Calculated properties

We ran PBEsol on a slab model of the (10-10) surface of LaPtPdIn (approximately 8 Å thick, with Y on the outermost La sites) and found that its workfunction is 3.88 eV.
When a tetragonal MgGa2SiAs4(100) slab in I-42m, #121 (8.7 Å thick film) is calculated with HSE06, the workfunction is 4.07 eV.
We ran r2SCAN on the (101) surface of Ca5Mg4Y in P4/mmm (15.2 Å film) and found that its workfunction is 3.08 eV.
When a hexagonal ordered YTe0.5S0.5(11-20) slab in P6_3/mmc, #194 (10.0 Å thick film) is calculated with LDA, the workfunction is 3.31 eV.